{"compound": "tetragonal HfPd4In3", "space_group": "No. 139", "method": "r²SCAN", "bare Drude plasma energy [eV]": 4.87, "lowest principal unscreened plasma frequency [eV]": 2.51, "lowest volume plasmon energy E_p [eV]": 12.73, "−Re(ε)/Im(ε) at a wavelength of 633 nm": 0.28, "solar absorptance at zero transmittance [%]": 41, "T_lum (film thickness 10 nm) [%]": 28}